Simulation summary

Within r²SCAN, an O atom (neighbours Zn at 1.94 Å (which has 4 O), Zn at 2.00 Å (4 O), Zn at 2.02 Å (4 O), Zn at 2.15 Å (5 O); 2.38 Å from the defect) with the most spin in its sphere at interstitial H (charge 0; as H on metal; nearest metals Zn at 1.7 Å, Zn at 1.7 Å, Zn at 2.6 Å, Zn at 3.3 Å and Ga at 3.4 Å) in amorphous InGaZnO_x (In/Ga/Zn molar ratio 1/3/6) (remark: a learned potential made the glass; the structure isn't a minimum in HSE06; this form is never the stable one in HSE06) is found to have a spin-up minus spin-down s-electron count in the atomic PAW sphere of 0.006 electrons and a p-orbital spin population in the atom's PAW sphere of 0.252 electrons. Within HSE06 on r2SCAN geometries, an O atom (neighbours Zn at 1.87 Å (which has 5 O), Zn at 1.89 Å (4 O), Zn at 1.93 Å (4 O); 2.31 Å from the defect) at interstitial H (charge 0; as H on metal; nearest metals Zn at 1.8 Å, Zn at 1.9 Å, Zn at 2.8 Å, Zn at 3.1 Å and Ga at 3.3 Å) in amorphous Ga-Zn oxide (Ga:Zn = 2:1) (remark: a learned potential made the glass; this form is never the stable one in HSE06) is found to have a spin-up minus spin-down s-electron count in the atomic PAW sphere of 0.008 electrons and a p-orbital spin population in the atom's PAW sphere of 0.187 electrons. Within LAK on r2SCAN geometries, an In atom (neighbours O at 2.16, 2.17, 2.18, 2.20 and 2.31 Å; nearest metal Ga at 2.97 Å; 2.13 Å from the defect) at an O vacancy (charge +1; the missing O was bonded to 1 In, 1 Ga and 2 Zn; nearest metals Ga at 1.6 Å, In at 2.1 Å, Zn at 2.2 Å, Zn at 2.9 Å and Zn at 2.9 Å) in amorphous InGaZnO_x (In/Ga/Zn molar ratio 5/1/6) (remark: a learned potential made the glass; it may ionize in a larger cell; this form is never the stable one in HSE06) is found to have a spin-up minus spin-down s-electron count in the atomic PAW sphere of 0.045 electrons, a p-orbital spin population in the atom's PAW sphere of 0.046 electrons and a local d spin magnetization in the PAW sphere of 0.011 electrons. A Ga atom (neighbours O at 1.81, 1.84, 1.90 and 1.95 Å; nearest metal Zn at 2.79 Å; 4.5 Å from the defect) at an O vacancy holding one H (charge 0; as H on metal; the missing O was bonded to 1 Ga and 3 Zn; nearest metals Ga at 1.8 Å, Zn at 2.1 Å, Zn at 2.2 Å, Zn at 3.0 Å and Ga at 3.3 Å) in amorphous Ga-Zn oxide (Ga:Zn = 1:2) was studied in r²SCAN (remark: a learned potential made the glass; this form is never the stable one in HSE06), where its spin-up minus spin-down s-electron count in the atomic PAW sphere equals 0.002 electrons, its p-orbital spin population in the atom's PAW sphere equals 0.002 electrons and its local d spin magnetization in the PAW sphere equals 0.001 electrons. Within LAK on r2SCAN geometries, an O atom (neighbours Zn at 1.95 Å (which has 3 O), Zn at 1.98 Å (4 O), Zn at 1.99 Å (4 O), In at 2.24 Å (6 O); 3.02 Å from the defect) at an O vacancy (charge +1; the missing O was bonded to 1 In and 2 Zn; nearest metals Zn at 1.6 Å, Zn at 1.7 Å, Zn at 2.7 Å, In at 3.0 Å and In at 3.1 Å) in amorphous InGaZnO_x (In/Ga/Zn molar ratio 1/1/4) (remark: a learned potential made the glass; it may ionize in a larger cell; this form is never the stable one in HSE06) is found to have a spin-up minus spin-down s-electron count in the atomic PAW sphere of 0.008 electrons and a p-orbital spin population in the atom's PAW sphere of 0.062 electrons. An In atom (neighbours O at 2.16, 2.17, 2.20, 2.24, 2.37 and 2.46 Å; nearest metal In at 3.08 Å; 5.22 Å from the defect) at an O vacancy (charge +1; the missing O was bonded to 2 In and 2 Ga; nearest metals Ga at 1.9 Å, In at 2.0 Å, In at 2.6 Å, Ga at 2.7 Å and Zn at 3.0 Å) in amorphous InGaZnO_x (In/Ga/Zn molar ratio 2/3/1) was studied in HSE06 on r2SCAN geometries (remark: a learned potential made the glass; this form is never the stable one in HSE06), where its spin-up minus spin-down s-electron count in the atomic PAW sphere equals 0.001 electrons, its p-orbital spin population in the atom's PAW sphere equals 0.000 electrons and its local d spin magnetization in the PAW sphere equals 0.000 electrons. Within HSE06 on r2SCAN geometries, a Zn atom (neighbours O at 1.92, 1.93 and 1.96 Å; H at 1.70 Å; nearest metal Zn at 2.79 Å; 1.7 Å from the defect) at an O vacancy holding two H (charge +1; as two H on metals; the missing O was bonded to 1 Ga and 2 Zn; nearest metals Ga at 1.9 Å, Zn at 2.0 Å, Zn at 2.2 Å, Zn at 3.2 Å and Ga at 3.3 Å) in amorphous In-Ga-Zn oxide (In:Ga:Zn = 1:1:2) (remark: a learned potential made the glass; the structure isn't a minimum in HSE06; this form is never the stable one in HSE06) is found to have a spin-up minus spin-down s-electron count in the atomic PAW sphere of -0.001 electrons, a p-orbital spin population in the atom's PAW sphere of 0.034 electrons and a local d spin magnetization in the PAW sphere of 0.051 electrons. An O atom (neighbours Ga at 1.87 Å (which has 3 O), Zn at 1.93 Å (4 O), In at 2.19 Å (5 O), In at 2.63 Å (4 O); 2.85 Å from the defect) at an O vacancy (charge +1; the missing O was bonded to 2 In and 1 Ga; nearest metals Ga at 1.8 Å, In at 2.1 Å, Zn at 3.3 Å, In at 3.5 Å and In at 3.7 Å) in InGaZnO4 in a low-density amorphous state at 4.75 g/cm³ was studied in LAK on r2SCAN geometries (remark: a learned potential made the glass; this form is never the stable one in HSE06), where its spin-up minus spin-down s-electron count in the atomic PAW sphere equals 0.010 electrons and its p-orbital spin population in the atom's PAW sphere equals 0.088 electrons. An O atom (neighbours Ga at 1.90 Å (which has 3 O), Ga at 1.91 Å (4 O), Ga at 1.92 Å (4 O); 3.18 Å from the defect) at an O vacancy holding one H (charge 0; as H on metal; the missing O was bonded to 3 Ga; nearest metals Ga at 1.7 Å, Ga at 1.8 Å, Ga at 2.4 Å, Ga at 3.4 Å and Ga at 3.7 Å) in amorphous Ga-Zn oxide (Ga:Zn = 5:1) was studied in r²SCAN (remark: a learned potential made the glass; this form is never the stable one in HSE06), where its spin-up minus spin-down s-electron count in the atomic PAW sphere equals 0.006 electrons and its p-orbital spin population in the atom's PAW sphere equals 0.050 electrons. An H atom (neighbours Zn at 1.75 Å (which has 4 O), In at 2.12 Å (5 O); nearest O at 2.40 and 2.56 Å) with the most spin in its sphere at interstitial H (charge 0; as H on metal; nearest metals Zn at 1.7 Å, In at 2.1 Å, Zn at 3.0 Å, Zn at 3.3 Å and In at 3.4 Å) in amorphous In-Zn-O with In:Zn = 2:1 was studied in r²SCAN (remark: a learned potential made the glass; the structure isn't a minimum in HSE06; this form is never the stable one in HSE06), where its spin-up minus spin-down s-electron count in the atomic PAW sphere equals 0.197 electrons. Within LAK on r2SCAN geometries, an O atom (neighbours Zn at 2.08 Å (which has 4 O), In at 2.12 Å (5 O), In at 2.16 Å (4 O), In at 2.19 Å (6 O); 2.91 Å from the defect) at an O vacancy (charge +1; the missing O was bonded to 3 In and 1 Ga; nearest metals Ga at 1.7 Å, In at 2.2 Å, In at 2.5 Å, In at 2.9 Å and In at 3.4 Å) in amorphous InGaZnO_x (In/Ga/Zn molar ratio 3/1/1) (remark: a learned potential made the glass; this form is never the stable one in HSE06) is found to have a spin-up minus spin-down s-electron count in the atomic PAW sphere of 0.005 electrons and a p-orbital spin population in the atom's PAW sphere of 0.059 electrons. Within LAK on r2SCAN geometries, a Ga atom (neighbours O at 1.87, 1.92, 1.92 and 1.92 Å; nearest metal Ga at 2.77 Å; 1.81 Å from the defect) at an O vacancy (charge +1; the missing O was bonded to 3 Ga; nearest metals Ga at 1.5 Å, Ga at 1.8 Å, Ga at 2.3 Å, Ga at 3.2 Å and Ga at 3.3 Å) in amorphous Ga2O3 (remark: a learned potential made the glass; this form is never the stable one in HSE06) is found to have a spin-up minus spin-down s-electron count in the atomic PAW sphere of 0.039 electrons, a p-orbital spin population in the atom's PAW sphere of 0.067 electrons and a local d spin magnetization in the PAW sphere of 0.017 electrons.